La$_{2}$Pd$_{3}$AuAs$_{4}$ (P$\bar{4}$m2) by r2SCAN -> average interband ε₂ between 800 and 2500 nm 31
Eu2MnH6 (Fm-3m, cubic) by r2SCAN -> formation energy per atom -0.53 eV per atom
ThCd2Sn (P4/mmm) by r2SCAN -> Th 6d PDOS at E$_{F}$ (states/eV/Th atom) 0.78, Th 5f PDOS at E$_{F}$ (states/eV/Th atom) 0.39, Cd 4d PDOS at E$_{F}$ (states/eV/Cd atom) 0.010, Sn 5s PDOS at E$_{F}$ (states/eV/Sn atom) 0.028, Sn 5p PDOS at E$_{F}$ (states/eV/Sn atom) 0.34
Zr$_{3}$Au$_{2}$Zn$_{4}$ (C2/m) by r2SCAN -> Fermi-level density of states 0.57 per eV per atom
In$_{2}$Sn$_{3}$Br$_{8}$ (C2/m) by r2SCAN+rVV10 -> n(Br 4p) per atom summed over filled states 5.3, VBM-referenced center of mass of the occupied Br 4p partial DOS -2.83 eV
W$_{2}$MoSe$_{2}$S$_{4}$ (P3m1) by r2SCAN+rVV10 -> energy offset between the first and second valence bands 0.20 eV
LaMg$_{2}$Si$_{2}$ (I4/mmm) by r2SCAN -> plasma frequency 4.66 eV, √⟨v_F²⟩ 6.46 ×10⁵ m/s, ρλ 15.4 ×10⁻¹⁶ Ω m², minimum plasma energy ħω_p 3.23 eV, largest principal value of ω$_{p}$ 6.65 eV, ρλ product along the best axis 7.98 ×10⁻¹⁶ Ω m²
Ba3Ta6Si4O26 (P-62m) by GW (G0W0@r2SCAN) -> computed bandgap 5.20 eV
Mg$_{3}$Rh$_{2}$Cu (Cmmm) by r2SCAN -> imaginary dielectric function ε$_{2}$ (interband only) at 0.5 eV 40, imaginary dielectric function ε$_{2}$ (interband only) at 0.75 eV 47, imaginary dielectric function ε$_{2}$ (interband only) at 1 eV 40, imaginary dielectric function ε$_{2}$ (interband only) at 1.25 eV 32, imaginary dielectric function ε$_{2}$ (interband only) at 1.5 eV 24, imaginary dielectric function ε$_{2}$ (interband only) at 2 eV 16
C$_{13}$H$_{17}$N$_{3}$O (P2$_{1}$) by r2SCAN+rVV10 -> E_above_hull 177 meV atom⁻¹, E$_{coh}$ per atom 4.73 eV per atom, ρ 1.33 g/cc
CaNi$_{12}$ (I4/mmm) by r2SCAN -> Ca 3d PDOS at E$_{F}$ (states/eV/Ca atom) 0.12, Ni 3d PDOS at E$_{F}$ (states/eV/Ni atom) 1.20
AgHg2InTe4 (I-42m) by HSE06 -> computed lowest direct bandgap 0.48 eV, computed band gap with SOC 0.20 eV, computed spin-orbit-corrected direct band-gap energy 0.20 eV
Sr$_{2}$PN$_{3}$ (Cmcm) by r2SCAN -> closest P–N contact distance 1.63 angstrom, closest Sr–N contact distance 2.57 angstrom
Zr$_{3}$Al (Pm$\bar{3}$m) by r2SCAN -> imaginary dielectric function ε$_{2}$ (interband only) at 3 eV 15, imaginary dielectric function ε$_{2}$ (interband only) at 5 eV 5.7
WFe$_{6}$Al$_{5}$ (Cmmm) by r2SCAN -> average W Bader charge 0.05 e, average Fe Bader charge -1.47 e, average Al Bader charge 1.76 e
SrBePF (P4/nmm) by r2SCAN shifted to the HSE06 gap -> static refractive index n(0) 2.44, high-frequency relative permittivity 5.94, RI at 589 nm 2.62, zero-frequency electronic birefringence Δn(0) 0.237, optical birefringence at 589 nm 0.339, photon energy at which the direct absorption coefficient reaches 1 μm⁻¹ 2.77 eV
Pd5P (C2/m) by r2SCAN -> unscreened Drude plasma energy 4.44 eV, smallest principal Drude plasma energy ħω_p 4.23 eV, localized surface plasmon resonance quality factor −ε$_{1}$/ε$_{2}$ at 633 nm 0.42, opaque-surface solar absorptance α$_{sol}$ 38 %, visible light transmittance of a 10 nm film 29 %, width of the hyperbolic frequency range 0.00 eV
Sr$_{3}$Fe$_{2}$VO$_{9}$ (P$\bar{3}$m1) by r2SCAN+U -> average atomic basin volume of strontium from Bader analysis 15.2 Å³, average atomic basin volume of iron from Bader analysis 6.9 Å³, average atomic basin volume of vanadium from Bader analysis 6.1 Å³, average atomic basin volume of oxygen from Bader analysis 12.0 Å³
K2Zn3O4 (C2/c) by r2SCAN -> effective mass of electrons 0.34 m_0
CuNiPuO$_{6}$ (P4$_{2}$nm) by r2SCAN+U -> volume 11.1 Å³/atom
Ce$_{2}$Rh$_{2}$Tl (P4/mbm) by r2SCAN -> average atomic basin volume of cerium from Bader analysis 19.6 Å³, average atomic basin volume of rhodium from Bader analysis 21.7 Å³, average atomic basin volume of thallium from Bader analysis 26.2 Å³
Mn$_{6}$TaO$_{12}$ (R$\bar{3}$) by r2SCAN+U -> volume dependence of the magnetic moment, ∂ln m/∂ln V 0.21, bulk modulus of elasticity 136 GPa
Co5MnO12 (C2/m) by r2SCAN+U+rVV10 -> formation energy per atom -0.96 eV per atom
Tl$_{2}$SiTe$_{3}$ (P$\bar{1}$) by r2SCAN+rVV10 -> E_above_hull 22 meV atom⁻¹, E$_{coh}$ per atom 3.08 eV per atom, ρ 6.70 g/cc, ΔH$_{f}$ (incl. SOC) -0.196 eV per atom